Computed values

Formula & Functional & Remark & Activation energy including any defect formation (along [310]) [eV] & Activation energy including any defect formation (along [-130]) [eV] & Activation energy in the easiest direction minus the bulk's [eV] & Activation energy in the easiest direction minus the bulk's, plus the segregation energy [eV] \\
\hline
O diffusion along the fcc-Ir (001) Σ5 twist grain boundary & RPBE & the same calculation in r2SCAN missed its lab check & 1.56 & 1.56 & -1.07 & -2.39 \\